Computed values

r²SCAN+rVV10 gives a free-standing ZrO2 slab (parent phase: monoclinic P21/c, orientation: (001), cation layers: 6) (1 Hf (on Zr) per 54 Å² 2×1 cell, clean faces, dopants in the first cation layer) (remark: not checked against measurements) a solution energy (taking up monoclinic HfO2 and giving off monoclinic ZrO2) of 0.094 eV per Hf and a vacuum-level step change ΔΔE_vac (doped minus undoped, dopant side minus opposite side) of 0.04 eV. LDA on r²SCAN+rVV10 geometries gives a self-supporting (101)-cut sheet of tetragonal anatase (I41/amd) TiO2 made up of 6 layers of cations (dopants in the middle layers: 1 Hf for Ti in a bare 2×1 cell of 39 Å²) (remark: not checked against measurements) a solution energy (taking up monoclinic HfO2 and giving off rutile TiO2) of 0.519 eV per Hf and a magnitude of the doping-induced change in the vacuum-level step of 0.08 eV.